{"compound": "MgTi2O2(PO4)2", "space_group": "P21/c", "method": "r²SCAN, on the structure from r²SCAN0", "r2SCAN electronic dielectric constant ε∞": 3.56}
{"compound": "Ti2CdO5", "space_group": "Cmcm, #63", "method": "r²SCAN, on the structure from r²SCAN+rVV10", "r2SCAN electronic dielectric constant ε∞": 5.13}
{"compound": "rocksalt calcia", "method": "r²SCAN, on the structure from r²SCANh", "r2SCAN electronic dielectric constant ε∞": 3.52, "expt.": "electronic permittivity = 3.28 (NaCl type)"}